Calculated properties

CaSn2O4 [#74] was studied in G0W0 with the Bethe-Salpeter equation (from r²SCAN), where its energy of the lowest direct exciton by G0W0 and the Bethe-Salpeter equation equals 2.75 eV and its calculated binding energy of the exciton that the optical gap counts equals 0.43 eV.

Al4CO4 [#36] was studied in G0W0 with the Bethe-Salpeter equation (from r²SCAN), where its energy of the lowest direct exciton by G0W0 and the Bethe-Salpeter equation equals 5.84 eV and its calculated binding energy of the exciton that the optical gap counts equals 0.58 eV.

Cs2ScInF6 [Fm-3m] was studied in G0W0 with the Bethe-Salpeter equation (from r²SCAN), where its energy of the lowest direct exciton by G0W0 and the Bethe-Salpeter equation equals 6.08 eV and its calculated binding energy of the exciton that the optical gap counts equals 1.02 eV.

Within G0W0 with the Bethe-Salpeter equation (from r²SCAN), Tl3AsO4 [#173] is found to have an energy of the lowest direct exciton by G0W0 and the Bethe-Salpeter equation of 4.10 eV and a calculated binding energy of the exciton that the optical gap counts of 0.33 eV.

Within G0W0 with the Bethe-Salpeter equation (from r²SCAN), MgAl2S4 [#166] is found to have an energy of the lowest direct exciton by G0W0 and the Bethe-Salpeter equation of 3.83 eV and a calculated binding energy of the exciton that the optical gap counts of 0.23 eV.

Within G0W0 with the Bethe-Salpeter equation (from r²SCAN), zircon (ZrSiO4) is found to have an energy of the lowest direct exciton by G0W0 and the Bethe-Salpeter equation of 6.56 eV and a calculated binding energy of the exciton that the optical gap counts of 1.07 eV.

Within G0W0 with the Bethe-Salpeter equation (from r²SCAN), Rb2PdO2 [Immm] is found to have an energy of the lowest direct exciton by G0W0 and the Bethe-Salpeter equation of 2.05 eV and a calculated binding energy of the exciton that the optical gap counts of 1.50 eV.

Ga3AlN4 [#6] was studied in G0W0 with the Wannier-Mott model (from r²SCAN), where its energy of the lowest direct exciton by G0W0 and the Bethe-Salpeter equation equals 4.03 eV.

cristobalite-type BAsO4 [I-4] was studied in G0W0 with the Bethe-Salpeter equation (from r²SCAN), where its energy of the lowest direct exciton by G0W0 and the Bethe-Salpeter equation equals 7.26 eV and its calculated binding energy of the exciton that the optical gap counts equals 1.45 eV.

Within G0W0 with the Wannier-Mott model (from r²SCAN), Mg3ZnTe4 [#215] is found to have an energy of the lowest direct exciton by G0W0 and the Bethe-Salpeter equation of 3.43 eV.

LuPaO4 [#123] was studied in G0W0 with the Bethe-Salpeter equation (from r²SCAN), where its energy of the lowest direct exciton by G0W0 and the Bethe-Salpeter equation equals 4.84 eV and its calculated binding energy of the exciton that the optical gap counts equals 0.37 eV.

Within G0W0 with the Bethe-Salpeter equation (from r²SCAN), cubic SrZrO3 [Pm-3m] is found to have an energy of the lowest direct exciton by G0W0 and the Bethe-Salpeter equation of 5.52 eV.